{"compound": "amorphous In-Zn oxide (In:Zn = 1:2)", "system": "In atom (bonded to 5 O at 2.05 to 2.19 Å), defect-free, quenched sample 2", "method": "r2SCAN with semicore states", "remark": "such values missed their lab check, which had only other elements; a learned potential made the glass", "quadrupole coupling C_Q of ¹¹⁵In [MHz]": -68}
{"compound": "amorphous In-Ga-Zn-O (In:Ga:Zn = 3:2:1)", "system": "In atom (bonded to 5 O at 2.06 to 2.30 Å), sample 1, generated by quenching, no defect introduced", "method": "LAK on r2SCAN geometries", "remark": "such values missed their lab check, which had only other elements; a learned potential made the glass", "quadrupole coupling C_Q of ¹¹⁵In [MHz]": -152}
{"compound": "amorphous In-Ga mixed oxide with a molar In-to-Ga ratio of 1:1", "system": "In atom (bonded to 5 O; 3.58 Å from the defect) at interstitial H (charge -1; as a hydroxyl; nearest metals Ga at 2.4 Å, In at 2.6 Å, In at 2.7 Å, Ga at 2.8 Å and Ga at 2.9 Å)", "method": "DFT (r2SCAN)", "remark": "such values missed their lab check, which had only other elements; a learned potential made the glass; the structure isn't a minimum in HSE06; metals trap two of the electrons, and in HSE06 such forms are almost never as stable as charge +1; includes a lasting rearrangement of the glass", "quadrupole coupling C_Q of ¹¹⁵In [MHz]": 240, "field-gradient asymmetry η": 0.36}
{"compound": "amorphous In-Zn mixed oxide with a molar In-to-Zn ratio of 1:1", "system": "In atom (neighbours O at 2.04, 2.09, 2.31 and 2.37 Å; H at 1.70 Å; nearest metal Zn at 3.14 Å; 1.7 Å from the defect) at an O vacancy holding one H (charge -1; as H on metal; the missing O was bonded to 4 In; nearest metals In at 1.9 Å, In at 2.1 Å, In at 2.3 Å, In at 2.6 Å and Zn at 3.1 Å)", "method": "DFT (r2SCAN)", "remark": "such values missed their lab check, which had only other elements; a learned potential made the glass; it may ionize in a larger cell; metals trap two of the electrons, and in HSE06 such forms are almost never as stable as charge +1", "quadrupole coupling C_Q of ¹¹⁵In [MHz]": -495, "field-gradient asymmetry η": 0.32}